DFT results

diamond cubic Si (Fd-3m), interstitial Mn, net spin 4 μB at charge +1 and 3 μB at charge 0 by DD-r²SCAN -> mass-weighted displacement ΔQ between charge states +1 and 0 1.13 amu^½ Å, maximum atomic displacement between charge states +1 and 0 0.08 angstrom
amorphous gallium-zinc oxide (2:1 Ga:Zn), O atom (bonded to 1 Ga and 2 Zn; 3.12 Å from the defect) at interstitial H (charge +1; as a hydroxyl; nearest metals Ga at 2.4 Å, Zn at 2.5 Å, Zn at 2.5 Å, Ga at 2.7 Å and Ga at 2.8 Å) by r²SCAN (remark: such values missed their lab check; a learned potential made the glass) -> ¹⁷O quadrupole coupling C_Q (eQV_zz/h) 5.62 MHz, asymmetry parameter η of the electric field gradient tensor 0.36
hydroxylated m-HfO2(-111) (2.3 terminal OH and 2.3 μ-OH per nm²), band of the symmetric C-H stretch of CH3 bonded to Si (3 modes per cell) at the reacting site after the step O-H* + SiMe3Cl → O-SiMe3* + HCl, 1.3 nm² cell by rev-vdW-DF2 (remark: not checked against measurements; the product may have lower forms) -> I_IR per cell (E ⊥ surface) 2.1 km/mol
isolated neutral N–K diatomic system, lowest electronic state found, relative to the separate atoms by scalar-relativistic MP2 (remark: not checked against measurements) -> E_int at R = 0.1 Å 9892.5 eV, E_int at R = 0.125 Å 6955.5 eV, E_int at R = 0.15 Å 5144.9 eV, E_int at R = 0.2 Å 3065.1 eV, E_int at R = 0.25 Å 1941.5 eV, E_int at R = 0.3 Å 1288.5 eV
methyl-terminated amorphous SiO2 with residual OH (2.8 Si-CH3 and 1.4 OH per nm²), a model of SiOCH, reaction O-H* + Ru(acac)2(CO)2 → O-Ru(acac)(CO)2* + Hacac (Ru(acac)2(CO)2 = bis(acetylacetonato)dicarbonylruthenium) at a full inhibitor layer of (dimethylamino)trimethylsilane (bound by SiMe3(NMe2) + H* → SiC3H9* + C2H7N; 0.7 per nm²), 1.45 nm² cell, gas at 10 Pa by transition-state theory on HSE06-D3(BJ)//r²SCAN+rVV10 (remark: not checked against measurements; from a constrained structure, not a true saddle; one patch of a glass that a learned potential made; the slab may have a lower form; the top may be a constrained point on the way into the layer; with estimated vibrations) -> common logarithm of the net per-site reaction rate in s⁻¹ at 150 °C, competition from other reactions ignored -17.9, common logarithm of the net per-site reaction rate in s⁻¹ at 250 °C, competition from other reactions ignored -15.1, common logarithm of the net per-site reaction rate in s⁻¹ at 350 °C, competition from other reactions ignored -13.2
amorphous InGaZnO4 (cooled at 3 K/ps), O atom (bonded to 1 In, 1 Ga and 2 Zn; 2.79 Å from the defect) at interstitial H (charge -1; as H on metal; nearest metals Zn at 1.7 Å, In at 1.8 Å, In at 2.8 Å, Ga at 3.3 Å and Zn at 3.5 Å) by LAK on r²SCAN geometries (remark: such values missed their lab check; a learned potential made the glass; usually not the lowest form at this charge) -> ¹⁷O quadrupole coupling C_Q (eQV_zz/h) -2.86 MHz
gaseous C2F5⁻, singlet, anion of: pentafluoroethyl radical by ωB97X-D3(BJ) -> lowest F Hirshfeld atomic charge -0.21 e, most positive fluorine Hirshfeld atomic charge -0.13 e, lowest C Hirshfeld atomic charge -0.28 e, most positive carbon Hirshfeld atomic charge 0.11 e
reaction Si(CH3)(OC(CH3)(CHC(CH3)(O)))* → acac* + SiCH3* on Ru(0001), acac: acetylacetonate by rev-vdW-DF2 -> length of the breaking Si-O bond in the transition state 2.51 angstrom, magnitude of the imaginary frequency at the transition state in the rigid-slab approximation 114 cm^-1, net atomic Bader charges summed over the adsorbate in the transition state -0.16 e, zero-point energy correction to the forward activation energy -0.05 eV